First-principles data

| Formula | Case | Theory | Remark | Energy change from the hydride to a hydroxyl with two neighboring trapped electrons at charge -1 [eV] |
|---|---|---|---|---|
| H_i defect in amorphous In-Sn oxide, cation ratio In:Sn = 5:1 | mean over sites | DD-PBE0 | a learned potential made the glass; not checked against measurements; some of its traps are shallow in r2SCAN, and may ionise in a larger cell | -0.58 |
| H_i defect in amorphous In-Sc oxide, cation ratio In:Sc = 5:1 | mean over sites | r²SCAN | a learned potential made the glass; not checked against measurements; some of its traps are shallow in r2SCAN, and may ionise in a larger cell | -0.32 |